When an In atom (neighbours O at 2.02, 2.08, 2.09, 2.11 and 2.20 Å; nearest metal In at 3.08 Å; 5.28 Å from the defect) at an O vacancy (charge +1; the missing O was bonded to 2 In and 2 Ga; nearest metals Ga at 1.8 Å, In at 2.5 Å, Ga at 2.6 Å, In at 2.8 Å and Ga at 3.4 Å) in amorphous In-Ga oxide (In:Ga = 2:1) is calculated with HSE06 on r2SCAN geometries (remark: a learned potential made the glass; it may ionize in a larger cell; this form is never the stable one in HSE06), the s-channel spin population in the atom's projector augmented-wave sphere is 0.005 electrons, the p component of the local spin magnetization in the PAW sphere is 0.004 electrons and the d component of the site-projected spin magnetisation (PAW sphere) is 0.001 electrons.
We ran LAK on r2SCAN geometries on an O atom (bonded to 3 In; 3.89 Å from the defect) at interstitial H (charge +1; as a hydroxyl; nearest metals Ga at 2.4 Å, In at 2.7 Å, In at 2.8 Å, Ga at 2.9 Å and Zn at 3.0 Å) in amorphous In-Ga-Zn oxide (In:Ga:Zn = 2:1:1) (remark: such values missed their lab check; a learned potential made the glass) and found that its ¹⁷O quadrupolar coupling constant C_Q is 4.36 MHz.